According to DFT (r2SCAN), CaLaPTe (R3m, #160) has an elastic stiffness c13 of 34.65 GPa, an elastic stiffness c33 of 86.27 GPa, an elastic stiffness c44 of 38.61 GPa, a ν_VRH of 0.240, a polycrystalline longitudinal elastic wave velocity vl of 4.608 km s⁻¹ and a polycrystalline shear wave velocity of 2.693 km s⁻¹. At the DFT (PBEsol) level, CsScSTe (R3m, #160) shows an elastic stiffness c13 of 24.27 GPa, an elastic stiffness c33 of 86.34 GPa, an elastic stiffness c44 of 25.58 GPa, a ν_VRH of 0.251, a polycrystalline longitudinal elastic wave velocity vl of 3.900 km s⁻¹ and a polycrystalline shear wave velocity of 2.249 km s⁻¹. At the DFT (PBEsol) level, RbZnSb (P6̄m2, #187) shows an elastic stiffness c13 of 6.38 GPa, an elastic stiffness c33 of 36.29 GPa, an elastic stiffness c44 of 10.94 GPa, a ν_VRH of 0.228, a polycrystalline longitudinal elastic wave velocity vl of 3.378 km s⁻¹ and a polycrystalline shear wave velocity of 2.005 km s⁻¹. According to DFT (PBEsol), CsGeF3 (R3c) has an elastic stiffness c13 of 3.87 GPa, an elastic stiffness c33 of 31.79 GPa, an elastic stiffness c44 of 3.41 GPa, a ν_VRH of 0.329, a polycrystalline longitudinal elastic wave velocity vl of 1.988 km s⁻¹ and a polycrystalline shear wave velocity of 1.004 km s⁻¹. At the DFT (PBEsol) level, CdZnSnSe₄ (I4̄, #82) shows an elastic stiffness c13 of 26.72 GPa, an elastic stiffness c33 of 48.96 GPa, an elastic stiffness c44 of 25.91 GPa, a ν_VRH of 0.270, a polycrystalline longitudinal elastic wave velocity vl of 3.250 km s⁻¹ and a polycrystalline shear wave velocity of 1.824 km s⁻¹. At the DFT (PBEsol) level, Au₃VSSe₃ (R3m, #160) shows an elastic stiffness c13 of 29.30 GPa, an elastic stiffness c33 of 59.69 GPa, an elastic stiffness c44 of 19.35 GPa, a ν_VRH of 0.308, a polycrystalline longitudinal elastic wave velocity vl of 2.842 km s⁻¹ and a polycrystalline shear wave velocity of 1.497 km s⁻¹. According to DFT (r2SCAN), sodium lanthanum titanate (NaLaTi₂O₆) (R3, #146) has an elastic stiffness c13 of 76.25 GPa, an elastic stiffness c33 of 243.7 GPa, an elastic stiffness c44 of 45.51 GPa, a ν_VRH of 0.312, a polycrystalline longitudinal elastic wave velocity vl of 6.885 km s⁻¹ and a polycrystalline shear wave velocity of 3.596 km s⁻¹. According to vdW-DF-cx, Ca₂PdH₄ (I4/mmm, #139) has an elastic stiffness c13 of 28.67 GPa, an elastic stiffness c33 of 102.0 GPa, an elastic stiffness c44 of 24.75 GPa, a ν_VRH of 0.244, a polycrystalline longitudinal elastic wave velocity vl of 5.029 km s⁻¹ and a polycrystalline shear wave velocity of 2.925 km s⁻¹. At the DFT (PBEsol) level, AgPtNiZn (I-4m2) shows an elastic stiffness c13 of 160.8 GPa, an elastic stiffness c33 of 230.2 GPa, an elastic stiffness c44 of 65.74 GPa, a Drude ħω_p (rms average over x, y and z) of 6.147 eV, an unscreened plasma energy in the basal plane of 6.064 eV and a Drude plasma frequency for light polarized along c of 6.311 eV. At the DFT (PBEsol) level, zinc titanium nitride (ZnTiN₂) (I4̄2d, #122) shows an elastic stiffness c13 of 149.3 GPa, an elastic stiffness c33 of 228.5 GPa, an elastic stiffness c44 of 80.41 GPa, a ν_VRH of 0.347, a polycrystalline longitudinal elastic wave velocity vl of 7.071 km s⁻¹ and a polycrystalline shear wave velocity of 3.418 km s⁻¹. According to hybrid DFT (HSE06), Ti₂VRh (P4/mmm, #123) has an elastic stiffness c13 of 122.0 GPa, an elastic stiffness c33 of 287.4 GPa, an elastic stiffness c44 of 93.52 GPa, a ν_VRH of 0.316, a polycrystalline longitudinal elastic wave velocity vl of 6.431 km s⁻¹ and a polycrystalline shear wave velocity of 3.333 km s⁻¹. At the DFT (PBEsol) level, Co5Al4Si (P4/mmm) shows an elastic stiffness c13 of 162.3 GPa, an elastic stiffness c33 of 254.9 GPa, an elastic stiffness c44 of 145.8 GPa, a maximum local spin moment of 0.462 μ_B, a ν_VRH of 0.275 and a polycrystalline longitudinal elastic wave velocity vl of 7.263 km s⁻¹. According to HISS, Fr2GeCl4 (I4/mmm) has an elastic stiffness c13 of 9.70 GPa, an elastic stiffness c33 of 34.66 GPa, an elastic stiffness c44 of 4.78 GPa, a ν_VRH of 0.305, a polycrystalline longitudinal elastic wave velocity vl of 2.631 km s⁻¹ and a polycrystalline shear wave velocity of 1.394 km s⁻¹. At the PBEsol+D3(BJ) level, Sr₂H₂BrI (P4mm, #99) shows an elastic stiffness c13 of 29.73 GPa, an elastic stiffness c33 of 44.26 GPa, an elastic stiffness c44 of 29.27 GPa, a ν_VRH of 0.244, a polycrystalline longitudinal elastic wave velocity vl of 3.849 km s⁻¹ and a polycrystalline shear wave velocity of 2.240 km s⁻¹. At the DFT (PBEsol) level, ScZrRuCo (P4mm) shows an elastic stiffness c13 of 89.55 GPa, an elastic stiffness c33 of 277.9 GPa, an elastic stiffness c44 of 54.22 GPa, a ν_VRH of 0.306, a polycrystalline longitudinal elastic wave velocity vl of 5.702 km s⁻¹ and a polycrystalline shear wave velocity of 3.015 km s⁻¹. According to DFT-LDA, SrCa2S3 (P-3m1) has an elastic stiffness c13 of 43.49 GPa, an elastic stiffness c33 of 107.6 GPa, an elastic stiffness c44 of 52.59 GPa, a ν_VRH of 0.234, a polycrystalline longitudinal elastic wave velocity vl of 6.144 km s⁻¹ and a polycrystalline shear wave velocity of 3.619 km s⁻¹. At the DFT (PBEsol) level, Ra₄BiP₃H₄ (R3m, #160) shows an elastic stiffness c13 of 20.50 GPa, an elastic stiffness c33 of 35.16 GPa, an elastic stiffness c44 of 20.81 GPa, a ν_VRH of 0.280, a polycrystalline longitudinal elastic wave velocity vl of 2.848 km s⁻¹ and a polycrystalline shear wave velocity of 1.574 km s⁻¹. According to DFT (PBEsol), Fe4Co5 (I4/mmm) has an elastic stiffness c13 of 183.2 GPa, an elastic stiffness c33 of 241.2 GPa, an elastic stiffness c44 of 149.9 GPa, a maximum local spin moment of 2.537 μ_B, a ν_VRH of 0.325 and a polycrystalline longitudinal elastic wave velocity vl of 5.998 km s⁻¹. At the DFT (PBEsol) level, Mg₂Zn₃S₂Te₃ (R3m, #160) shows an elastic stiffness c13 of 31.17 GPa, an elastic stiffness c33 of 92.82 GPa, an elastic stiffness c44 of 13.78 GPa, a ν_VRH of 0.333, a polycrystalline longitudinal elastic wave velocity vl of 4.128 km s⁻¹ and a polycrystalline shear wave velocity of 2.066 km s⁻¹. According to DFT (PBEsol), CuPd3Ni4 (R-3m) has an elastic stiffness c13 of 127.8 GPa, an elastic stiffness c33 of 363.7 GPa, an elastic stiffness c44 of 76.50 GPa, a highest Γ-point phonon frequency of the simulation cell of 309.9 cm^-1, a maximum local spin moment of 0.743 μ_B and an enthalpy of mixing ΔH_mix from the R3̄m end members PdNi and CuNi of 1.074 meV/atom. At the DFT (PBEsol) level, RbNaPH (P3m1, #156) shows an elastic stiffness c13 of 6.08 GPa, an elastic stiffness c33 of 23.70 GPa, an elastic stiffness c44 of 7.07 GPa, a ν_VRH of 0.252, a polycrystalline longitudinal elastic wave velocity vl of 3.583 km s⁻¹ and a polycrystalline shear wave velocity of 2.063 km s⁻¹. According to DFT (PBEsol), Ti₂AuC (R3m, #160) has an elastic stiffness c13 of 106.8 GPa, an elastic stiffness c33 of 312.7 GPa, an elastic stiffness c44 of 56.87 GPa, a Drude ħω_p (rms average over x, y and z) of 3.246 eV, an unscreened plasma energy in the basal plane of 3.523 eV and a Drude plasma frequency for light polarized along c of 2.606 eV. According to DFT (PBEsol), Li2MgSnSe4 (I-4) has an elastic stiffness c13 of 28.89 GPa, an elastic stiffness c33 of 43.48 GPa, an elastic stiffness c44 of 18.56 GPa, a ν_VRH of 0.334, a polycrystalline longitudinal elastic wave velocity vl of 3.527 km s⁻¹ and a polycrystalline shear wave velocity of 1.761 km s⁻¹. According to rVV10, Sc₂S₂Se (R3̄m, #166) has an elastic stiffness c13 of 15.47 GPa, an elastic stiffness c33 of 49.43 GPa, an elastic stiffness c44 of 8.76 GPa and a ν_VRH of 0.284.